First-principles data

Crystal	Symmetry	System	Functional	Result
PdNb2Te6	C2/m	2D form, 2L	r2SCAN+D3(BJ)-ATM	N(E) within ~0.2 eV of E_F 0.274 states/eV per atom
Ga2AlAsSb2	P1	-	TASK	E_onset (α = 10 μm⁻¹) 2.233 eV; power reflection coefficient at 589 nm 33.39 %; RI at 589 nm 3.704; imaginary refractive index (589 nm) 0.337; RI at 193 nm 1.295; imaginary refractive index (193 nm) 2.697